Simulation summary

[PBE] monoclinic Al6Ni2TaTi3(100) in P2/m, slab thickness = 13.5 Å: calculated band gap = 0.0 eV